First-principles data

Li10Ca2Te3Se4 in P-3m1, (01-13) surface; r2SCAN+rVV10; E_surf: 0.4 J m-2
Au₃TaTe₄ in P4̄3m; r2SCAN+rVV10; crystallographic density D_x: 8.88 g/cm³; energy relative to competing phases: 8 meV per atom; E_coh: 3.92 eV atom⁻¹
Cu₃AuSn in P2₁3; r²SCAN; atomic volume: 16 Å^3/atom
AlPO4 in P6; HSE; calculated bandgap: 7.5 eV [observed: AlPO4 (phase not stated): optical gap 8.1 eV]
Mg₃Ti₄N₄ in P3̄m1; r²SCAN; atomic volume: 12 Å^3/atom
Be6SiCl4F12 in I-43m; r²SCAN; heat of formation: -3.0 eV atom⁻¹
As₂SeS₂ in P2₁/c; r2SCAN+rVV10; bulk modulus B_0: 20 GPa
Mg2SnTe4 in I-4, compare: mixture; GGA-PBEsol; PBEsol band gap: 0.75 eV
CaIrIn₄ in Pmma; r²SCAN; modulus of rigidity: 40 GPa; Young modulus: 102 GPa
Ta₃V₄Sn₃C₅ in R3m; r²SCAN; magnetization M: 0.0 μB/atom
NdPaO4 in P4/mmm; r²SCAN; bulk modulus B_0: 204 GPa
Zn₂(NH₂)F₃ in Amm2; r2SCAN+rVV10; self-trapping energy of the hole polaron: 0.74 eV; ε_STH − ε_VBM: 1.85 eV
Zn₂Be₂TeSe₃ in Pc; r²SCAN; bulk modulus B_0: 67 GPa
GdSc₁₅O₂₄ in C2; r²SCAN; crystallographic density D_x: 4.16 g/cm³; energy relative to competing phases: 13 meV per atom; E_coh: 7.15 eV atom⁻¹
InSBr in R3m, (112̄0) slab; r2SCAN+rVV10; E_surf: 0.5 J m-2
AlBF₆ in Fm3̄m; r²SCAN; bulk modulus B_0: 162 GPa